Simulation summary

At the DFT (PBE) level, Pd3Ni5Si8 (Pm) (+1.5% biaxial strain in the (010) plane) shows a lattice constant a of 8.032 Å, a lattice constant b of 3.323 Å, a lattice constant c of 8.062 Å, a density of 6.489 g/cm³, a mean distance to the nearest neighbour of 2.339 Å and a shortest distance from Si to its first shell of neighbours of 2.285 Å.